DFT results

- (010) orthorhombic Ba2YInSe5 surface (Cmc21), top layer Se, then InSe, from the bulk band edges: HSE06 electron affinity 4.26 eV
- Sr2Ca2As2O (I4/mmm), (116) surface, ending in half a plane of Ca over As, from the bulk band edges: HSE06 electron affinity 1.65 eV
- Ba4MnSn3O12 (Im-3m), (211) surface, ending in half a plane of O over Ba2MnSnO2, from the bulk band edges: HSE06 electron affinity 4.36 eV
- AgCuCdSiSe4 (I-4), (001) surface, ending in Ag (out of AgCu) over 2 Se, from the bulk band edges: HSE06 electron affinity 3.93 eV
- (101) orthorhombic CeRhAs surface (Pnma), top layer As, then Rh, from the bulk band edges: r²SCAN electron affinity 3.80 eV
- (100) cubic TaPtAl surface (F-43m), top layer TaAl, then Pt, from the bulk band edges: r²SCAN electron affinity 3.97 eV
- BaPdS2 (Cmcm), (130) surface, ending in S over BaS, from the bulk band edges: HSE06 electron affinity 3.86 eV
- (20-1) monoclinic Al4TiO8 surface (C2/m), top layer O, then Al, from the bulk band edges: HSE06 electron affinity 5.89 eV
- (112) tetragonal MgCdTe2 surface (P-4m2), top layer MgCdTe2, then MgCdTe2, from the bulk band edges: HSE06 electron affinity 3.69 eV
- (112) tetragonal SrPdF4 surface (I4/mcm), top layer F, then 2 F, from the bulk band edges: r²SCAN electron affinity 4.43 eV
- RbBa2(N3)5 (P2/c), (10-2) surface, ending in N over N and Ba, from the bulk band edges: r²SCAN electron affinity 1.53 eV
- RbSb2(PO4)(SO4)2 (P-1), (010) surface, ending in half a plane of O over half a plane of O and OS, from the bulk band edges: HSE06 electron affinity 2.80 eV
- BaZrO3 (Imma), (010) surface, ending in BaO over ZrO2, from the bulk band edges: HSE06 electron affinity -0.03 eV
- (100) tetragonal CdBe4Te5 surface (I-4m2), top layer CdBe4Te5, then CdBe4Te5, from the bulk band edges: r2SCAN+rVV10 electron affinity 3.16 eV
- (110) orthorhombic BeSiAsP surface (I212121), top layer BeSiP2, then BeSiAs2, from the bulk band edges: HSE06 electron affinity 4.22 eV
- (30-1) monoclinic HgCdSe2 surface (Cm), top layer a half-occupied layer of HgCdSe2, then HgCdSe2, from the bulk band edges: HSE06 electron affinity 5.48 eV
- (112) tetragonal Be2TeSe surface (P-4m2), top layer Be2TeSe, then Be2TeSe, from the bulk band edges: r²SCAN electron affinity 3.32 eV
- Sr3Sn2O7 (Cmcm), (100) surface, ending in O over Sr, from the bulk band edges: r²SCAN electron affinity 1.51 eV
- (001) monoclinic TlIn3S5 surface (C2/m), top layer a half-occupied layer of In, then S, from the bulk band edges: r²SCAN electron affinity 3.79 eV
- NH4BPO4F (P213), (110) surface, ending in 2 H (out of 3 H) over half a plane of N2O2, H, H (out of 3 H) and H, from the bulk band edges: HSE06 electron affinity 0.61 eV
- rhombohedral GdAlO3 (gadolinium aluminate) (R-3c), (10-14)-oriented surface, top layer O, then GdAlO, from the bulk band edges: r²SCAN electron affinity 2.61 eV
- KB5O7(OH)2·H2O (P21/c), (001) surface, ending in H over O (out of B2O), O2H (out of O3H), half a plane of O, O (out of O3H), B, B (out of BO), 2 B and O, from the bulk band edges: HSE06 electron affinity 1.08 eV
- (20-1) monoclinic Tl2Hg3S4 surface (C2/c), top layer S, then Hg and Tl, from the bulk band edges: HSE06 electron affinity 3.64 eV
- (10-10) hexagonal RbCd(CO3)F surface (P-6m2), top layer Rb, then 2 O, from the bulk band edges: HSE06 electron affinity 1.11 eV